| Compound | Space group | System | Theory | Result |
|---|---|---|---|---|
| V<sub>2</sub>Au<sub>3</sub>P<sub>3</sub> | Pmmn | - | r2SCAN+rVV10 | heat of formation -0.4 eV atom⁻¹ |
| β-Nb2C | P-31m | (20-21) surface | DFT (r2SCAN) | γ<sub>surf</sub> 3.0 J/m2 |
| MnP<sub>2</sub> | Pnnm | - | DFT (r2SCAN) | heat of formation -0.4 eV atom⁻¹ |
| MnNb<sub>7</sub>S<sub>4</sub> | P4mm | double counting: fixed, bands: pbesol, kelvin: 600 | PBEsol+DMFT at 600 K with a fixed double counting, paramagnetic | DMFT-calculated electronic gap of the paramagnet 0.0 eV; long-time local moment from DMFT 2.27 μ_B; DMFT instantaneous local magnetic moment 2.87 μ_B |